DFT results

r2SCAN+rVV10 run on Ba₃V₂O₇ (barium vanadium oxide) [I4/mmm] finished: modulus of rigidity = 65 GPa, modulus of elasticity = 169 GPa